Simulation summary

| Crystal | Space group | Case | Functional | Remark | Result | measured |
|---|---|---|---|---|---|---|
| hexagonal diamond silicon | - | (11-20) in-plane biaxial strain of -1% | HSE06 | - | computed direct band gap 1.564 eV; E_strain 2.904 meV/atom; ⟨σ_∥⟩ (tension positive) -2.339 GPa | unstrained Si (phase not stated): smallest direct gap = 3.4 eV (4.2 K, at the Γ point) |
| barium zirconium tin oxide Ba2ZrSnO6 | No. 225 | - | r2SCAN | - | mean phonon thermal conductivity κ_ph at a temperature of 300 K 9.019 W/(m·K); mean phonon thermal conductivity κ_ph at 300 K, excluding phonon-isotope scattering 9.136 W/(m·K) | - |
| In2GeTe | No. 122 | (001) in-plane biaxial strain of -1.6% | SG4 | - | E_strain 3.088 meV/atom; ⟨σ_∥⟩ (tension positive) -0.932 GPa | - |
| Pb3CdSe2Te2 | R3m | - | B3LYP | - | computed bandgap energy 1.33 eV | - |
| tetragonal lead(II) oxide | - | - | LDA | without LO-TO splitting | highest phonon wavenumber at q = 0 (without LO–TO splitting) 443 cm^-1 | - |
| ordered Cd0.6Mg0.4S0.8Se0.2 | No. 160 | - | HSE06 | - | computed bandgap energy 2.08 eV | - |
| ordered Hf0.5Zr0.5S2 | No. 10 | (001) in-plane biaxial strain of -1.6% | r²SCAN+D3(BJ) | - | E_strain 3.920 meV/atom; ⟨σ_∥⟩ (tension positive) -1.705 GPa | - |
| LaNiSiN | No. 129 | - | LDA | - | N(E) within ~0.2 eV of E_F 0.471 states/eV per atom | - |
| magnesium scandium hafnium oxide MgSc2HfO6 | No. 146 | - | LDA | doubtful | direction-averaged hole mass m_h (harmonic mean) 2.532 m0 | - |
| Ga3Al2P3Sb2 | R3m | - | r2SCAN | - | ρ_calc 4.205 g/cm^3; average distance from each atom to its closest neighbor 2.422 Å; lattice parameter along the a axis 4.056 Å; length of lattice vector c 49.85 Å; ⟨d⟩ from the Sb site to its 4 NNs 2.584 Å | - |
| VPd2 intermetallic | No. 71 | - | HSE06 | - | computed bandgap energy 0.00 eV | - |
| Ca3STe2 | No. 164 | - | r2SCAN | - | formation energy -2.06 eV/atom | - |
| Zn4SbPN6 | No. 8 | - | MACE-MPA-0 (machine-learned potential) | - | lowest ω_opt(Γ) (< 0 if imaginary) 109.2 cm^-1 | - |
| Pt3Au2 intermetallic | No. 164 | (11-20) in-plane biaxial strain of +3% | HSE06 | - | cell volume per atom 16.6 Å³/atom | - |
| AlB3PAs3 | No. 6 | - | PBEsol | - | cell volume per atom 15.2 Å³/atom | - |
| TaNi2Ga intermetallic | No. 123 | - | PET-OMat-S (machine-learned potential) | - | G_H 64.89 GPa; aggregate Young's modulus Y (VRH) 173.7 GPa; elastic constant C11 232.8 GPa; elastic constant C12 160.9 GPa; elastic constant C13 152.3 GPa; elastic constant C33 221.7 GPa | - |
| titanium zirconium vanadium germanide Ti2ZrVGe2 | No. 115 | - | PBEsol | - | cell volume per atom 16.3 Å³/atom | - |
| Sc2GeSe | No. 194 | - | r2SCAN | - | lowest ω_opt(Γ) (< 0 if imaginary) 76.30 cm^-1 | - |
| CaMgAgAuZn | No. 20 | - | PBEsol | - | computed bandgap energy 0.00 eV | - |
| CoPt2 intermetallic | No. 71 | - | PBEsol | - | formation energy -0.04 eV/atom | - |
| ordered Al0.75Ga0.25O | No. 1 | - | vdW-DF2 | doubtful | direction-averaged hole mass m_h (harmonic mean) 0.710 m0 | - |
| VCrNi8 intermetallic | No. 83 | - | BEEF-vdW | - | cell volume per atom 11.1 Å³/atom | - |
| ordered MgS0.25Te0.75 | No. 25 | - | r2SCAN | - | computed bandgap energy 2.38 eV | - |
| Ir2ZnZr intermetallic | No. 139 | - | BLYP | - | computed bandgap energy 0.00 eV | - |